Compound & Space group & Case & Method & Remark & WF [eV] \\
\hline
(010) MgNiSi surface & Pnma & film thickness 5.9 Å & r2SCAN+rVV10 & - & 4.33 \\
(010) SrZnSn₂ surface & P2₁/m & film thickness 6.8 Å & PBEsol & - & 4.01 \\
(110) MgSc₂Ni surface & P4/mmm & film thickness 9.0 Å & HSE06 & - & 3.35 \\
Nb₅Al₃ & - & (101)-oriented slab, thickness ≈ 11 Å & PBEsol & - & 4.30 \\
(010) Mg₂Cu surface & Fddd & film thickness 8.9 Å & r2SCAN & - & 3.77 \\
Ru2CoNi3 & P3m1 & (11-20) surface, 3.9 Å film & HSE06 & doubtful & 4.14 \\
WCuAl & P3112 & (0001) surface, 4.2 Å film & HSE06 & - & 4.58 \\
(100) BaAuSn₃ surface & I4mm & film thickness 10.0 Å & PBEsol & - & 3.77 \\